{"compound": "Zr4NiPd3Bi4", "space_group": "Fmm2, orthorhombic", "method": "r2SCAN+D3(BJ)", "V/N [Å^3/atom]": 23}